Computed values

ordered InSb$_{0.5}$P$_{0.5}$ (I$\bar{4}$2d, tetragonal)
functional: r²SCAN+rVV10
ρ: 5.35 g cm⁻³
E$_{hull}$ (compound itself excluded from the hull): 22 meV atom⁻¹
cohesive energy E$_{c}$: 3.16 eV per atom

La$_{3}$Sb$_{2}$S (Fddd, orthorhombic)
functional: rev-vdW-DF2
magnetic moment: 0.00 μ_B/atom

La$_{10}$Pb$_{3}$Sb$_{3}$ (P$\bar{6}$2m, hexagonal)
functional: r²SCAN+rVV10
contribution of {0001} to the surface area of the equilibrium crystal shape (ECS): 6.3 %

AgZn2GaSe4 (I-42m)
functional: HSE06 with spin-orbit coupling
calculated bandgap: 1.79 eV

AgAsO$_{3}$ (R$\bar{3}$, rhombohedral)
functional: r²SCAN+rVV10
formation energy: -1.04 eV per atom

ErNiAl (P$\bar{6}$2m, hexagonal)
functional: DFT (r2SCAN)
majority-minus-minority spin polarisation of the current: 0.00 %
ω$_{p}$,min over all directions: 3.43 eV
intraband plasma frequency maximised over crystal directions: 5.35 eV
ρ × λ: 12.2 10⁻¹⁶ Ω m²
best-axis resistivity scaling figure of merit ρ$_{0}$ × λ: 7.8 10⁻¹⁶ Ω m²
ρλ figure of merit along the least favorable axis: 16.9 10⁻¹⁶ Ω m²

La$_{2}$SnAs (R$\bar{3}$m, rhombohedral)
functional: r²SCAN+rVV10
magnetic moment: 0.00 μ_B/atom

La6IrO12 (R-3), (0001) surface
functional: DFT (r2SCAN)
IP: 5.05 eV

Ba$_{2}$CdAs$_{2}$ (Cmc2$_{1}$, orthorhombic)
functional: hybrid DFT (HSE06)
calculated smallest direct band-gap energy E$_{g}$,dir: 1.10 eV
calculated E$_{gap}$ with SO coupling: 1.05 eV

TlAl$_{31}$N$_{32}$ (P$\bar{4}$3m, cubic)
functional: DFT (r2SCAN)
incompressibility: 206 GPa

CoRu3In (Cm)
functional: DFT (r2SCAN)
incompressibility: 193 GPa

CsYHgS$_{3}$ (010) surface (Cmcm, orthorhombic), atoms: as cut
functional: r²SCAN+rVV10
IE (semilocal DFT): 3.05 eV
depth of the conduction band minimum below the vacuum level in semilocal DFT: 0.57 eV

BaPtGaSn$_{2}$ (112) surface (I4mm, tetragonal)
functional: DFT (r2SCAN)
adsorption energy of intact H$_{2}$O (r²SCAN): -0.59 eV

Mn$_{17}$Fe$_{12}$ (I$\bar{4}$3m, cubic)
functional: DFT (r2SCAN)
incompressibility: 95 GPa

IrAsTe (P213)
functional: hybrid DFT (HSE06)
calculated smallest direct band-gap energy E$_{g}$,dir: 2.00 eV
calculated E$_{gap}$ with SO coupling: 1.40 eV

Hf4BN2 (Cmcm), (001) surface
functional: RPBE
remark: on (001), with the saddle 1.76 eV below the gas
dissociative adsorption barrier of gas-phase CO (RPBE): 0.00 eV